First-principles data

We ran a learned potential, on a structure that it relaxed and DFT didn't on BaMg3Ge2 in C2/m (partner: Al(111)) and found that its MLIP work of adhesion Wad with Al(111) (MLIP-relaxed structure, no DFT relaxation) is 0.88 J m⁻². We ran r2SCAN+rVV10 with HSE06 band edges on Cs₂O (0001) (R3̄m) deposited on Si (111) (Fd3̄m) and found that its valence band discontinuity ΔEv (positive if higher in Cs₂O) is 0.0363 eV and its conduction band discontinuity ΔEc (positive if higher in Cs₂O) is 1.19 eV.